Formula & Symmetry & Theory & Result \\
\hline
trigonal Hf$_3$ZrS$_5$Te$_3$ & No. 156 & rVV10 & DOS within ~0.4 eV of E$_F$ 0.291 states/eV per atom; shear modulus (VRH average) 20.34 GPa; Young's modulus (Voigt–Reuss–Hill average) 50.69 GPa; C11 97.67 GPa; C12 20.59 GPa; C13 12.17 GPa \\
triclinic Ti$_4$Ta$_4$CrMo & No. 2 & r2SCAN meta-GGA & DOS within ~0.4 eV of E$_F$ 1.194 states/eV per atom; Γ-point frequency of the computational cell's topmost phonon branch 262.6 cm^-1; alloy formation enthalpy from the C2/m parent compounds Ti$_2$Ta$_2$Mo and Ti$_2$Ta$_2$Cr 5.767 meV/atom \\
MgLaScPt2 & F222 & r2SCAN+SOC & DOS within ~0.4 eV of E$_F$ 0.678 states/eV per atom \\
orthorhombic Mn$_6$Ga$_2$SnSi$_3$ & No. 65 & PBEsol+SOC & DOS within ~0.4 eV of E$_F$ 0.822 states/eV per atom; maximum spin magnetic moment on a single atom 1.799 μ_B; largest orbital moment magnitude on any atom 0.027 μ_B \\
trigonal WHfSe$_3$Te & No. 156 & DFT-LDA & DOS within ~0.4 eV of E$_F$ 0.363 states/eV per atom \\
tetragonal Sb$_4$Si$_3$GeS$_4$ & No. 121 & TM & DOS within ~0.4 eV of E$_F$ 0.448 states/eV per atom \\
monoclinic Sc$_6$Bi$_2$SbS$_3$ & No. 12 & r2SCAN+SOC & DOS within ~0.4 eV of E$_F$ 0.488 states/eV per atom; alloy formation enthalpy from the R$\bar{3}$m parent compounds Sc$_2$BiS and Sc$_2$SbS 1.099 meV/atom \\
NbMo3Se2Te6 & P3m1 & HSE06 hybrid DFT & DOS within ~0.4 eV of E$_F$ 0.120 states/eV per atom; spin polarization near E$_F$ -22.68 %; maximum spin magnetic moment on a single atom 0.594 μ_B \\
hexagonal NbW$_4$RuC$_6$ & No. 187 & revTPSS & DOS within ~0.4 eV of E$_F$ 0.323 states/eV per atom \\
orthorhombic TiCrSi$_4$C$_6$ & No. 25 & r2SCAN+SOC & DOS within ~0.4 eV of E$_F$ 0.128 states/eV per atom; maximum spin magnetic moment on a single atom 2.077 μ_B; largest orbital moment magnitude on any atom 0.017 μ_B \\
Mg3Hf4Zr2N3 & P-1 & OFR2 & DOS within ~0.4 eV of E$_F$ 0.549 states/eV per atom \\
hexagonal BaRh$_6$Si$_4$ & No. 187 & vdW-DF-cx & DOS within ~0.4 eV of E$_F$ 0.371 states/eV per atom \\